DFT results

With r2SCAN, we obtain for Ga2Mn3O8 in C2/m, No. 12 a largest {hkl} Wulff area fraction of 39 % and a nanoparticle formation energy (size 5 nm) of -1.950 eV atom⁻¹. Calculations on Mo2Ta5 in I4/mmm, No. 139 with r2SCAN (remark: 60% if the elements aren't told apart) yield a largest {hkl} Wulff area fraction of 37.8 %. With r2SCAN, we obtain for Ni7PtSi8 in P-1, No. 2 (remark: 23% if the elements aren't told apart) a largest {hkl} Wulff area fraction of 12.5 %. With r2SCAN, we obtain for Gd2NiRu3 in R-3m, No. 166 (remark: 37% if the elements aren't told apart) a largest {hkl} Wulff area fraction of 21 %. With r2SCAN, we obtain for Hf4ON in P21/c (remark: 33% if the elements aren't told apart) a largest {hkl} Wulff area fraction of 26.3 %. With LDA, we obtain for C6Ti5V in C2/m, No. 12 (remark: 100% if the elements aren't told apart) a largest {hkl} Wulff area fraction of 67 %. Calculations on Nb5Ta4Ti2 in P-1, No. 2 with r²SCAN+rVV10 (remark: 65% if the elements aren't told apart) yield a largest {hkl} Wulff area fraction of 12 %. With PBEsol, we obtain for In3Se4 in R-3m, No. 166 a largest {hkl} Wulff area fraction of 84 % and a Wulff shape elongation of 1. Calculations on In4S2Se3 in P3m1, No. 156 with r²SCAN+rVV10 yield a largest {hkl} Wulff area fraction of 67 % and a Wulff shape elongation of 1. Calculations on MoPt2-type Ni2V with r2SCAN (remark: 55% if the elements aren't told apart) yield a largest {hkl} Wulff area fraction of 34 %. Calculations on Mg2Te3Zn in Cc, No. 9 with r²SCAN+rVV10 yield a largest {hkl} Wulff area fraction of 33 % and a Wadell sphericity of the Wulff polyhedron of 0.90. Calculations on CrMoZr in Imma, No. 74 with r2SCAN (remark: 56% if the elements aren't told apart) yield a largest {hkl} Wulff area fraction of 28.8 %. With r2SCAN, we obtain for CaHf4N5 in I4/m, No. 87 (remark: 95% if the elements aren't told apart) a largest {hkl} Wulff area fraction of 59 %. Calculations on La3SnTe2 in C2/c, No. 15 with r²SCAN+rVV10 (remark: 99% if the elements aren't told apart) yield a largest {hkl} Wulff area fraction of 66 %. Calculations on TaNb4W4 in I4/mmm with r2SCAN (remark: 50% if the elements aren't told apart) yield a largest {hkl} Wulff area fraction of 32 %. Calculations on Cu2HgSe3SnTe in Cm, No. 8 with r²SCAN+rVV10 (remark: 32% if the elements aren't told apart) yield a largest {hkl} Wulff area fraction of 19 %.